- unsupported (001) nanosheet comprising 4 cationic layers of t-ZrO2 (P42/nmc), indexed on a 3.6 × 3.6 × 5.2 Å cell, with 2 H2O taken up on each face per 26 Å² cell: LDA on r2SCAN+rVV10 geometries (remark: not checked against measurements; it may have no barrier to the lower form; only metastable) E_form from bulk monoclinic P21/c and free molecular H2O at 0 K -98.1 meV per cation
- unsupported (101) nanosheet comprising 8 cationic layers of t-HfO2 (P42/nmc), indexed on a 3.6 × 3.6 × 5.2 Å cell, with 4 H2O taken up on each face per 45 Å² cell: one-shot HSE06 on r2SCAN+rVV10 orbitals and geometries (remark: not checked against measurements; it may have no barrier to the lower form; only metastable) E_form from bulk monoclinic P21/c and free molecular H2O at 0 K 125.0 meV per cation
- a free-standing (101) film of 2 cation layers cut from tetragonal (P42/nmc) Hf0.5Zr0.5O2, indexed on a 3.6 × 3.6 × 5.2 Å cell, Hf and Zr in alternate planes, with 4 H2O taken up on each face per 45 Å² cell: r2SCAN on r2SCAN+rVV10 geometries (remark: not checked against measurements; it may have no barrier to the lower form; only metastable) E_form from bulk monoclinic P21/c and free molecular H2O at 0 K -135.2 meV per cation